DFT results

## pristine Ru(0001) compared to a-SiO2 with a surface OH density of 4.1 per nm², initial uptake of tricarbonyl(trimethylenemethane)ruthenium after the inhibitor trimethoxy(propyl)silane (100 Pa; a full layer wherever it stays), precursor at 10 Pa
transition-state theory on rev-vdW-DF2//r2SCAN+rVV10 (no better than guessing on published processes) results
remark: this method missed its lab check on sticking probabilities; first steps on ideal surfaces, not a film's selectivity; one patch of a glass that a learned potential made; the limits are for a further step that takes 1 s or no time; the reference surface relaxed to a lower form; the slab has a lower form; this approach missed its lab check on selectivity; uptake on Ru(0001) may be too high
log10 uptake-rate ratio, Ru(0001) over SiO2, at 250 °C (lower bound): -1.0
log10 uptake-rate ratio, Ru(0001) over SiO2, at 350 °C (lower bound): -0.8
upper limit of the common logarithm of the uptake rate on Ru(0001) divided by that on SiO2, 250 °C: 1.4
upper limit of the common logarithm of the uptake rate on Ru(0001) divided by that on SiO2, 350 °C: 3.3